Crystal  Symmetry  Case  Functional  Remark  Result
CoVGe (010)  Pnma  3.6 Å slab  PBEsol+DMFT  -  maximum PM-phase persistent d-shell moment 0.498 μB; max. instantaneous d moment 2.009 μB; quasiparticle mass renormalization 1.454
PrPd2Si2  I4/mmm  Li substituting for Pd, 25% Li  PBEsol+SOC  not the ground state; doubtful  DOS within ~0.4 eV of EF 1.583 states/eV per atom
V4CP2N  P-3m1  S at the N position (S_N), 1 in every 4 substituted  HSE  -  DOS within ~0.4 eV of EF 0.306 states/eV per atom
Al3AuY4  P4/mmm  neutral Y self-interstitial (Y_i), supercell of 32 atoms  GGA-PBEsol  doubtful  DOS within ~0.4 eV of EF 0.676 states/eV per atom
Sn2Li2Se3  P-1  Mg at the Li position (Mg_Li), 1 in every 10 substituted  r²SCAN  doubtful: the cells may differ in a second way, such as a distortion that only some of them made, so their differences needn't come from the stated change  calculated maximum bandgap in the neighbourhood of the Fermi energy 0.363 eV; calculated occupied-unoccupied gap 0.000 eV
Y2Pt3PdGa2  P3m1  neutral Y vacancy (next to 6 Ga, 1 Pd and 7 Pt), 32-atom cell, from the pure elements  HSE  doubtful: it includes the strain energy of another functional's geometry  defect formation enthalpy ΔHf 4.82 eV
MgHfO3  R-3  -  DD-r2SCANH  -  calculated maximum bandgap in the neighbourhood of the Fermi energy 7.983 eV; calculated occupied-unoccupied gap 7.983 eV
LaRhPdSi2  I-4m2  -  SevenNet-l3i5 (machine-learned potential)  without LO-TO splitting  maximum zone-center phonon frequency (no LO-TO splitting) 322 cm⁻¹
TiPdP  Pnma  (001) surface, 3.6 Å film  GGA-PBEsol  -  mean NN distance 2.395 angstrom; film thickness (nucleus to nucleus) 2.288 angstrom; minimum distance between any two atoms 2.376 angstrom
Zn3WZr4  P4/mmm  Ni at the Zn position (Ni_Zn) (next to 1 W, 5 Zn and 8 Zr), 1 in every 12 substituted  r2SCAN+rVV10  -  DOS within ~0.4 eV of EF 0.719 states/eV per atom
IrLiK3O4  C2/c  neutral K vacancy (V_K) (9-fold site), relative to the pure elements, supercell of 36 atoms  r2SCAN+D3(BJ)-ATM  -  defect formation enthalpy ΔHf 2.70 eV
GaPt3O8  R-3m  neutral Ga self-interstitial (Ga_i), supercell of 24 atoms  optB88-vdW  -  DOS within ~0.4 eV of EF 0.338 states/eV per atom
CoLaAs2  C2/m  Fe at the Co position (Fe_Co), 1 in every 8 substituted  GGA-PBEsol  doubtful  DOS within ~0.4 eV of EF 0.717 states/eV per atom; spin polarisation in the vicinity of the Fermi level 5.45 %; net spin magnetic moment per cell 1.633 μB; largest local spin magnetic moment μ_spin 0.536 μB
Sn6Rh4Ba  I-42m  -  optB88-vdW  -  DOS within ~0.4 eV of EF 0.335 states/eV per atom
Al4Ni3Pt (100)  I4/mmm  4.1 Å slab  HSE  -  work function φ 4.83 eV
VW2Cr3  P4/mmm  (101) surface, 11.2 Å film  HISS  -  DOS within ~0.2 eV of EF 0.497 states/eV per atom
SnGa2MgN4  Pm  neutral Mg vacancy (V_Mg), relative to the pure elements, supercell of 32 atoms  HSE  -  defect formation enthalpy ΔHf 6.91 eV
ordered Sn0.5Si0.5O2  Pmmm  -  PBE0  -  calculated band gap 4.42 eV
W3Mo4  C2/m  (110) surface, 12.9 Å film  GGA-PBEsol  -  work function φ 4.45 eV
Al5InBa5  P-6m2  neutral Ba vacancy (V_Ba) (5-fold site), relative to the pure elements, supercell of 33 atoms  HSE  doubtful: it includes the strain energy of another functional's geometry  defect formation enthalpy ΔHf 1.98 eV
A15 Cr3Rh  Pm-3n  -  GGA-PBEsol  -  volume per atom 11.9 A^3/atom
LaMg5Sr4 (110)  P4/mmm  5.7 Å slab  HSE12s  doubtful: it includes the strain energy of another functional's geometry  specific surface energy 0.51 J/m2
Al11Cu (100)  C2/m  21.7 Å slab  GGA-PBEsol  -  work function φ 4.10 eV
ZnBaGe3  I4mm  -  BLYP  doubtful: it includes the strain energy of another functional's geometry  heat of formation -0.29 eV/atom